Task: estimate the r2SCAN result for CuHg2BSe4 in I-4.
Answer: shear modulus μ 24.6 GPa, modulus of elasticity 65.8 GPa, Poisson's ratio 0.34, calculated density 7.32 g/cm³, incompressibility K 66.4 GPa and universal elastic anisotropy (A$_{U}$) 0.76

Task: estimate the r²SCAN+U result for monoclinic Cu$_{3}$Ni$_{2}$RhO$_{6}$ in #12.
Answer: per-atom electron population of the occupied Cu(3d) states 9.6, occupied Cu 3d band center relative to the Fermi level -2.89 eV, per-atom electron population of the occupied Ni(3d) states 8.2, occupied Ni 3d band center relative to the Fermi level -3.19 eV, per-atom electron population of the occupied Rh(4d) states 7.0 and occupied Rh 4d band center relative to the Fermi level -3.15 eV

Task: estimate the HSE06 result for orthorhombic ZnSeO$_{4}$ in #62.
Answer: calculated bandgap energy 4.50 eV

Q: What does r2SCAN give for monoclinic Ni$_{2}$ZnP$_{2}$ in #12?
A: The average interband ε₂ between 800 and 2500 nm is 17.

Q: What does r2SCAN give for tetragonal Y$_{2}$Ni$_{4}$AuGe$_{3}$ in #115?
A: The ε$_{1}$ at 633 nm is -3.3 and the imaginary relative permittivity (2nk) at 633 nm is 18.

Q: What does r2SCAN give for orthorhombic Cu$_{3}$MgO$_{4}$ in #25?
A: The total magnetic moment per atom is 0.00 μ_B/atom.

Q: What does r2SCAN give for tetragonal Sc$_{2}$WRh$_{5}$B$_{2}$ in #127?
A: The mean Bader atomic volume of scandium is 9.9 Å^3, the mean Bader atomic volume of tungsten is 15.5 Å^3, the mean Bader atomic volume of rhodium is 17.0 Å^3 and the mean Bader atomic volume of boron is 7.6 Å^3.

Q: What does r²SCAN+rVV10 give for orthorhombic Y$_{3}$SnTe$_{2}$ in #71?
A: The absorptive part of the interband relative permittivity at 0.5 eV is 3.6, the absorptive part of the interband relative permittivity at 0.75 eV is 1.9, the absorptive part of the interband relative permittivity at 1 eV is 3.0, the absorptive part of the interband relative permittivity at 1.25 eV is 4.7, the absorptive part of the interband relative permittivity at 1.5 eV is 7.1 and the absorptive part of the interband relative permittivity at 2 eV is 10.

Q: What does r²SCAN+rVV10 give for EuIn2Se2S2 in Cccm?
A: The hull distance is 10 meV/atom, the atomization energy per atom is 3.96 eV per atom and the calculated density is 5.40 g/cm³.

Q: What does r2SCAN give for ScTi5 in C2/c?
A: The DOS at E$_{F}$ is 0.78 per eV per atom.

Task: estimate the r²SCAN+rVV10 result for orthorhombic NaAgHgBr$_{4}$ in #74.
Answer: heat of formation -0.84 eV per atom

Task: estimate the r²SCAN+rVV10 result for Rb2NaInP2 in Ibam.
Answer: conduction-band density-of-states effective mass 0.19 m0, effective DOS N$_{c}$ (T = 300 K) 2.1e+18 per cm³, energy separation to the next conduction band 0.39 eV, effective hole mass 1.3 m0, hole density-of-states effective mass 1.9 m0 and effective density of states in the valence band at room temperature 6.5e+19 per cm³